Simulation summary

When Zn$_2$YGe in P4/mmm is calculated with r2SCAN, the volume per atom is 18.6 Å3/atom. When Co$_2$LaSi in R-3m is calculated with r2SCAN, the formation energy is -0.38 eV atom⁻¹. When U$_4$CeO$_{10}$ in R-3m is calculated with r2SCAN+U, the DOS(E$_F$) is 0.43 per eV per atom. We ran r2SCAN on Sr3Zn2Ga3 in Cmcm and found that its reflectance trough wavelength is 400 nm and its reflectance at the dip is 47 %. We ran r2SCAN on Pb$_2$NiZr$_6$ in P-62m and found that its intraband plasma frequency is 3.51 eV, its v$_F$,rms is 3.50 ×10⁵ m/s, its product of electrical resistivity ρ and carrier mean free path λ is 14.3 ×10⁻¹⁶ Ω m², its lowest free-carrier plasma energy is 2.06 eV, its plasma frequency along the direction where it is highest is 5.34 eV and its ρ × λ (best axis) is 6.32 ×10⁻¹⁶ Ω m². We ran r2SCAN+rVV10 on La$_3$SiSb in Cmmm and found that its electric field gradient (EFG) V$_{zz}$ at silicon nuclei is -1.38 ×10²¹ V/m², its η of the EFG at Si is 0.16, its electric field gradient (EFG) V$_{zz}$ at antimony nuclei is -7.70 ×10²¹ V/m², its η of the EFG at Sb is 0.11, its modulus of the antimony nuclear quadrupole coupling e²Qq/h is 101 MHz and its highest NQR transition frequency for Sb is 30.3 MHz. When GaCuPd$_3$ in Cmcm is calculated with r2SCAN, the first-neighbor distance r(Pd–Ga) is 2.55 Å and the first-neighbor distance r(Pd–Cu) is 2.56 Å. When Ta$_3$Y$_7$O$_{18}$ in P-1 is calculated with r2SCAN, the incompressibility is 171 GPa.